First-principles data

Calculations on a Ga atom (with a share of the trapped electrons; neighbours O at 1.92, 1.92 and 1.96 Å; nearest metal Zn at 2.51 Å; 1.74 Å from the defect) at an O vacancy (charge 0; the missing O was bonded to 1 In, 2 Ga and 1 Zn; nearest metals Zn at 1.5 Å, Ga at 1.7 Å, Ga at 2.3 Å, In at 2.4 Å and Ga at 3.7 Å) in InGaZnO4 (amorphous, low density, 5.53 g/cm³) with HSE06 ΔSCF on r2SCAN geometries (remark: not checked against measurements; a learned potential made the glass) yield a Ga 2p BE shift vs. mean Ga BE of the defect-free film of -0.27 eV.
With r2SCAN ΔSCF, we obtain for a Ga atom (with a share of the trapped electrons; neighbours O at 1.90, 1.90 and 1.95 Å; nearest metal In at 2.60 Å; 2.38 Å from the defect) at interstitial H (charge -1; as a hydroxyl; nearest metals Ga at 2.4 Å, In at 2.5 Å, Ga at 2.8 Å, Ga at 2.9 Å and In at 3.0 Å) in amorphous multicomponent oxide with In, Ga and Zn cations in a mole ratio of 1:2:1 (remark: not checked against measurements; a learned potential made the glass; it may ionize in a larger cell; metals trap two of the electrons, and in HSE06 such forms are almost never as stable as charge +1; includes a lasting rearrangement of the glass; without the cell's charged background, about 0.2 eV higher per unit of positive charge) a Ga 2p BE shift vs. mean Ga BE of the defect-free film of -0.91 eV.
With LAK ΔSCF on r2SCAN geometries, we obtain for a Ga atom (neighbours O at 1.80, 1.84, 1.86 and 1.87 Å; nearest metal Zn at 2.92 Å; 2.35 Å from the defect) at interstitial H (charge +1; as a hydroxyl; nearest metals Ga at 2.3 Å, Zn at 2.7 Å, In at 2.7 Å, Ga at 2.9 Å and In at 2.9 Å) in amorphous multicomponent oxide with In, Ga and Zn cations in a mole ratio of 1:3:2 (remark: not checked against measurements; a learned potential made the glass; without the cell's charged background, about 0.2 eV higher per unit of positive charge) a Ga 2p BE shift vs. mean Ga BE of the defect-free film of 0.40 eV.
With r2SCAN ΔSCF, we obtain for a Ga atom (with a share of the trapped electrons; neighbours O at 1.88, 1.91 and 1.95 Å; nearest metal Ga at 2.56 Å; 1.7 Å from the defect) at an O vacancy (charge 0; the missing O was bonded to 1 In and 2 Ga; nearest metals Ga at 1.7 Å, Ga at 1.7 Å, In at 2.5 Å, In at 2.9 Å and Ga at 3.2 Å) in amorphous ternary oxide containing indium and gallium in a mole ratio of 1 to 1 (remark: not checked against measurements; a learned potential made the glass) a Ga 2p BE shift vs. mean Ga BE of the defect-free film of -0.57 eV.
With LAK ΔSCF on r2SCAN geometries, we obtain for a Ga atom (with a share of the trapped electrons; neighbours O at 1.94, 2.00 and 2.02 Å; nearest metal Zn at 2.40 Å; 3.71 Å from the defect) at interstitial H (charge -1; as a hydroxyl; nearest metals Ga at 2.4 Å, Ga at 2.6 Å, Ga at 2.6 Å, Ga at 2.8 Å and Zn at 2.8 Å) in amorphous ternary oxide containing gallium and zinc in a mole ratio of 5 to 1 (remark: not checked against measurements; a learned potential made the glass; it may ionize in a larger cell; metals trap two of the electrons, and in HSE06 such forms are almost never as stable as charge +1; includes a lasting rearrangement of the glass; without the cell's charged background, about 0.2 eV higher per unit of positive charge) a Ga 2p BE shift vs. mean Ga BE of the defect-free film of -1.06 eV.
With r2SCAN ΔSCF, we obtain for a Ga atom (with a share of the trapped electrons; neighbours O at 1.92, 1.95 and 2.05 Å; nearest metal In at 2.72 Å; 3.22 Å from the defect) at interstitial H (charge -1; as a hydroxyl; nearest metals Zn at 2.6 Å, In at 2.7 Å, In at 2.8 Å, In at 3.0 Å and Ga at 3.2 Å) in amorphous multicomponent oxide with In, Ga and Zn cations in a mole ratio of 2:2:1 (remark: not checked against measurements; a learned potential made the glass; metals trap two of the electrons, and in HSE06 such forms are almost never as stable as charge +1; includes a lasting rearrangement of the glass; without the cell's charged background, about 0.2 eV higher per unit of positive charge) a Ga 2p BE shift vs. mean Ga BE of the defect-free film of -0.57 eV.
Calculations on a Ga atom (with a share of the trapped electrons; neighbours O at 1.81, 1.87 and 1.93 Å; nearest metal In at 2.90 Å; 1.49 Å from the defect) at an O vacancy (charge 0; the missing O was bonded to 3 In and 1 Ga; nearest metals Ga at 1.5 Å, In at 1.8 Å, In at 2.3 Å, In at 2.8 Å and In at 3.8 Å) in amorphous multicomponent oxide with In, Ga and Zn cations in a mole ratio of 4:1:1 with LAK ΔSCF on r2SCAN geometries (remark: not checked against measurements; a learned potential made the glass) yield a Ga 2p BE shift vs. mean Ga BE of the defect-free film of -0.31 eV.
With HSE06 ΔSCF on r2SCAN geometries, we obtain for F_As in zinc-blende gallium arsenide (No. 216) (charge +2, atom: Ga with 1 F at 2.06 Å and 3 As at 2.42 to 2.49 Å, 2.1 Å from the defect) (remark: such values missed their lab check, which had only other elements; one k-point can split like atoms by about 0.3 eV) a Ga 2p XPS chemical shift relative to the defect-free host of 1.02 eV.